- spinel MgIn2S4: GGA-PBEsol energy of formation -0.85 eV/atom
- Hf4Zr3Sn (#25): GGA-PBE energy of formation -0.08 eV/atom
- RuCoIr2Si8 (#10): GGA-PBE (remark: doubtful: it includes the strain energy of another functional's geometry) energy of formation -0.40 eV/atom
- Zr6C5 (C2/m): r²SCAN (remark: doubtful) energy of formation -1.04 eV/atom